{"formula": "ordered Mg0.5Zn0.5Se", "sg": "P-4m2, tetragonal", "case": "Mo interstitial defect, ordered alloy", "xc": "DD-RSH-CAM", "distance from the Mo atom to its nearest neighbour, Se (charge +3) [Å]": 2.69, "distance from the Mo atom to its nearest neighbour, Se (charge +2) [Å]": 2.66, "distance from the Mo atom to its nearest neighbour, Zn (charge +1) [Å]": 2.63, "distance from the Mo atom to its nearest neighbour, Zn (charge 0) [Å]": 2.59, "distance from the Mo atom to its nearest neighbour, Zn (charge -1) [Å]": 2.52}
{"formula": "ordered Mg0.25Zn0.75Se", "sg": "P-43m, cubic", "case": "Mo interstitial defect, ordered alloy", "xc": "DD-RSH-CAM", "distance from the Mo atom to its nearest neighbour, Se (charge +3) [Å]": 2.68, "distance from the Mo atom to its nearest neighbour, Se (charge +2) [Å]": 2.70, "distance from the Mo atom to its nearest neighbour, Zn (charge +1) [Å]": 2.64, "distance from the Mo atom to its nearest neighbour, Zn (charge 0) [Å]": 2.61}